DFT results

Compound & Space group & Method & Heat of formation [eV/atom] & experimental value \\
\hline
LaAgF4 & P-6 & DFT-r2SCAN & -3.38 & - \\
rock-salt InAs & Fm-3m & DFT-r2SCAN & -0.15 & InAs (F-43m): formation enthalpy -58.6 kJ/mol (298 K) \\
Ti2NiAl3 & P4/mmm & DFT-r2SCAN & -0.54 & - \\
AlTe & P6₃/mmc, hexagonal & r2SCAN+rVV10 & -0.44 & - \\